Compound, Space group, Functional, Formation energy [eV/atom]
Zr4RhCu, I422, r²SCAN, -0.36
CsAgCrTe2, Cccm, r²SCAN, -0.62